Computed values

Compound	Case	Theory	Remark	Desorption energy of the gaseous product [eV]
α-quartz SiO2(10-10) with 7.6 vicinal silanols per nm²	etch step (*O)SiF3 + HF(g) → *OH + SiF4(g) (HF breaking the last Si-O back bond, with a neighbouring group of the surface as the proton's relay; once the site has reacted with 2 HF), simulation cell of 1.31 nm²	HSE06-D3(BJ)//r2SCAN+rVV10	not checked against measurements; a better way to the gas may need less; other bonds change too	0.32
F/NH-terminated β-Si3N4(0001) (6.0 F/nm², 6.0 NH/nm²)	etch step (*N)SiF3 + Cl(g) → *N• + SiClF3(g) (Cl• breaking the last Si-N back bond, from the Si side; once the site has reacted with 2 HF), surface area of 1.50 nm² per cell	rev-vdW-DF2//r2SCAN+rVV10	not checked against measurements	0.31
Si(100)-(2×1), with one F on each dimer atom	etch step (*Si)SiF3 + Br(g) → *Si• + SiBrF3(g) (Br• breaking the last Si-Si back bond; once the site has reacted with 2 F2), 1.18 nm² cell	r2SCAN+rVV10	not checked against measurements; its electronic state is in doubt	0.50